compound	case	functional	remark	result
amorphous In-Ga-Zn-O (In:Ga:Zn = 1:1:2)	O atom (bonded to 1 In and 3 Zn; 3.66 Å from the defect) at an O vacancy holding two H (charge +2; as one H on metal and a hydroxyl; the missing O was bonded to 3 In and 1 Zn; nearest metals Zn at 1.9 Å, In at 2.0 Å, In at 2.3 Å, In at 2.9 Å and Zn at 3.7 Å)	LAK on r2SCAN geometries	such values missed their lab check; a learned potential made the glass	quadrupole coupling C_Q of ¹⁷O 1.80 MHz
amorphous In-Zn oxide (In:Zn = 2:1)	O atom (neighbours In at 2.09 Å (which has 4 O), In at 2.18 Å (5 O), In at 2.21 Å (6 O), In at 2.26 Å (5 O); 2.44 Å from the defect) at an O vacancy holding one H (charge +1; as H on metal; the missing O was bonded to 4 In; nearest metals In at 2.1 Å, In at 2.2 Å, In at 2.6 Å, In at 3.0 Å and In at 3.5 Å)	LAK on r2SCAN geometries	such values missed their lab check; a learned potential made the glass	quadrupole coupling C_Q of ¹⁷O -2.13 MHz; field-gradient asymmetry η 0.71
low-density a-InGaZnO$_4$ (ρ = 5.24 g/cm³)	O atom (bonded to 2 In and 2 Zn; 3.52 Å from the defect) at an O vacancy (charge 0; the missing O was bonded to 1 In, 2 Ga and 1 Zn; nearest metals Zn at 1.7 Å, Ga at 1.8 Å, Ga at 1.9 Å, In at 2.5 Å and Zn at 3.7 Å)	LAK on r2SCAN geometries	such values missed their lab check; a learned potential made the glass	quadrupole coupling C_Q of ¹⁷O -3.20 MHz
amorphous Ga$_2$O$_3$	O atom (bonded to 3 Ga; 3.05 Å from the defect) at an O vacancy holding two H (charge +2; as one H on metal and a hydroxyl; the missing O was bonded to 3 Ga; nearest metals Ga at 1.8 Å, Ga at 1.8 Å, Ga at 2.6 Å, Ga at 3.1 Å and Ga at 3.5 Å)	HSE06 on r2SCAN geometries	such values missed their lab check; a learned potential made the glass	quadrupole coupling C_Q of ¹⁷O 4.32 MHz
amorphous In-Ga-Zn-O (In:Ga:Zn = 1:3:2)	O atom (bonded to 1 In and 2 Ga; 3.71 Å from the defect) at interstitial H (charge -1; as H on metal; nearest metals Zn at 1.6 Å, Ga at 2.2 Å, Zn at 2.7 Å, Ga at 2.9 Å and In at 3.0 Å)	HSE06 on r2SCAN geometries	such values missed their lab check; a learned potential made the glass; usually not the lowest form at this charge	quadrupole coupling C_Q of ¹⁷O 5.92 MHz
amorphous oxide of In and Ga in the atomic ratio 2:1	O atom (bonded to 4 In; 2.98 Å from the defect) at interstitial H (charge -1; as H on metal; nearest metals In at 1.9 Å, In at 2.0 Å, In at 2.4 Å, Ga at 2.7 Å and Ga at 3.2 Å)	r2SCAN meta-GGA	such values missed their lab check; a learned potential made the glass; usually not the lowest form at this charge	quadrupole coupling C_Q of ¹⁷O 2.95 MHz; field-gradient asymmetry η 0.44
amorphous In-Ga-Zn-O (In:Ga:Zn = 2:1:1)	O atom (bonded to 3 In and 1 Zn; 3.10 Å from the defect) at interstitial H (charge -1; as H on metal; nearest metals In at 1.8 Å, Ga at 2.4 Å, In at 2.6 Å, In at 3.2 Å and Zn at 3.4 Å)	HSE06 on r2SCAN geometries	such values missed their lab check; a learned potential made the glass; usually not the lowest form at this charge; includes a lasting rearrangement of the glass	quadrupole coupling C_Q of ¹⁷O 3.02 MHz
amorphous oxide of Ga and Zn in the atomic ratio 5:1	O atom (bonded to 2 Ga and 1 Zn; 3.52 Å from the defect) at an O vacancy (charge +2; the missing O was bonded to 2 Ga and 1 Zn; nearest metals Ga at 2.0 Å, Zn at 2.4 Å, Ga at 2.9 Å, Ga at 3.0 Å and Ga at 3.1 Å)	LAK on r2SCAN geometries	such values missed their lab check; a learned potential made the glass; includes a lasting rearrangement of the glass	quadrupole coupling C_Q of ¹⁷O 4.92 MHz
amorphous In-Ga-Zn oxide (In:Ga:Zn = 1:1:4)	O atom (bonded to 1 In and 3 Zn; 2.83 Å from the defect) at an O vacancy (charge 0; the missing O was bonded to 1 In and 3 Zn; nearest metals Zn at 1.5 Å, Zn at 1.7 Å, In at 1.9 Å, Zn at 2.5 Å and Zn at 3.6 Å)	r2SCAN meta-GGA	such values missed their lab check; a learned potential made the glass	quadrupole coupling C_Q of ¹⁷O 0.44 MHz; field-gradient asymmetry η 0.74
amorphous In-Ga-Zn-O (In:Ga:Zn = 1:3:6)	O atom (bonded to 2 Ga and 1 Zn at 1.82 to 2.01 Å), pristine structure from quench run 3	r2SCAN with semicore states	such values missed their lab check; a learned potential made the glass	quadrupole coupling C_Q of ¹⁷O 4.78 MHz
amorphous oxide of In and Zn in the atomic ratio 1:3	O atom (bonded to 1 In and 2 Zn at 1.98 to 2.08 Å), pristine structure from quench run 1	HSE06 on r2SCAN geometries	such values missed their lab check; a learned potential made the glass	quadrupole coupling C_Q of ¹⁷O 2.53 MHz
amorphous In-Ga-Zn-O (In:Ga:Zn = 3:1:2)	O atom (bonded to 2 In and 1 Ga; 3.79 Å from the defect) at an O vacancy holding two H (charge 0; as two H on metals; the missing O was bonded to 2 In and 1 Ga; nearest metals Ga at 1.8 Å, In at 2.1 Å, In at 2.4 Å, Ga at 3.4 Å and Zn at 3.5 Å)	HSE06 on r2SCAN geometries	such values missed their lab check; a learned potential made the glass; the sign means little, as η is near 1	quadrupole coupling C_Q of ¹⁷O -5.47 MHz